Computed values

compound & symmetry & system & theory & remark & result & experiment \\
\hline
Mn3CuN & P-4m2 & on the lattice of Mn3GaN & HSE06 & - & density of electronic states g(E) within roughly 0.4 eV on either side of the Fermi level 0.366 states/eV per atom; highest spin moment of any atom 3.894 μ_B & unstrained Mn3CuN (tetragonal, P4/mmm): ordered moment 1.12 μB (for Mn, Mn III site, approximate) \\
Al1 As2 Ga5 P4 & P3m1 & +1% uniaxial strain along [11-20] & PBEsol & - & strain energy 0.761 meV atom⁻¹; uniaxial tensile stress (negative in compression) 1.139 GPa & - \\
Nb2V4N3 & C2 & - & PET-OMat-S (machine-learned potential) & - & V/N 11.7 A^3/atom & - \\
Al1 La2 Si1 & Amm2 & - & PBEsol & - & polycrystalline shear wave velocity 2.068 km s⁻¹; Debye temperature ΘD from the average sound velocity 232.0 K & - \\
Al1 Ca1 Pd1 Si2 & I-4m2 & +2.4% biaxial strain in the (100) plane & SevenNet-l3i5 (machine-learned potential) & - & V/N 18.3 A^3/atom & - \\
antiperovskite Sc3InN & Pm-3m & -2.4% uniaxial strain along [110] & optB88-vdW & - & lowest Γ-point phonon frequency excluding acoustic modes (imaginary reported as negative) 145.2 1/cm & - \\
Bi4 Gd1 La3 Y4 & C2/m & - & SevenNet-0 (machine-learned potential) & - & E_form -0.67 eV per atom & - \\
Ag1 Au1 Ba2 Sb2 & Pc & +0.5% uniaxial strain along [100] & r2SCAN & - & lowest Γ-point phonon frequency excluding acoustic modes (imaginary reported as negative) 42.88 1/cm & - \\
N4 Nb1 Ti2 Zr1 & Pmm2 & on the lattice of HfZrTi2N4 & PBEsol & - & resistivity ρ at 300 K 24.6 μΩ-cm & - \\
Al5AgSe8 & F-43m & - & PET-MAD-S 1.6 (machine-learned potential) & - & Hill shear modulus 26.16 GPa; polycrystalline Young's modulus (Hill) 70.16 GPa; elastic stiffness constant C11 90.19 GPa; elastic stiffness constant C12 65.05 GPa; elastic stiffness constant C44 42.53 GPa; highest phonon frequency at q = 0 for the cell used in the calculation 388.3 1/cm & - \\
orthorhombic Cu3Ge & - & - & r2SCAN & without LO-TO splitting & highest Γ-point phonon frequency 241 1/cm & - \\
BaNi3Cu2 & P6/mmm & - & HSE12s & without LO-TO splitting & highest Γ-point phonon frequency 254 1/cm & - \\
Nb2 Ru1 & I4/mmm & - & PBEsol & - & V/N 16.2 A^3/atom & - \\
C2 Si1 Ti1 & P3m1 & -3% uniaxial strain along [0001] & PBEsol+DMFT & - & largest persistent d-electron local moment in the paramagnet 0.000 μ_B; max. instantaneous d moment 1.462 μ_B & - \\
ZrTaC & R3m & - & HSE06 & - & E_form -0.65 eV per atom & - \\
Al2 As1 In2 P1 Sb2 & Cm & -1.5% uniaxial strain along [100] & HSE06 & - & lattice constant a 14.06 Å; lattice constant b 4.286 Å; lattice parameter c 7.462 Å; D_calc 4.741 g cm⁻³; average nearest-neighbor distance ⟨dNN⟩ 2.534 Å; shortest bond length from In to its first coordination sphere 2.544 Å & - \\